TaVPt14 in P4/mmm, tetragonal
functional: DFT-r2SCAN
lattice constant a: 5.541 Å
lattice constant c: 7.932 Å